First-principles data

crystal & system & theory & remark & shortest bond length Hf-O [Å] & longest bond length Hf-O [Å] & bond length Hf-Cl (to the adsorbate) [Å] \\
\hline
hydroxylated m-HfO$_2$($\bar{1}$11) with terminal and bridging OH coverages of 2.3 and 2.3 nm⁻² & surface Hf atom (bonded to 6 O, and to Cl of the adsorbate; 1.9 Å below the adsorbate-free surface's top heavy atom) beside intact adsorbed HCl, adsorption density 0.76 nm⁻² & r2SCAN+rVV10 & at best metastable, as a reacted form is lower & 2.00 & 2.25 & 3.02 \\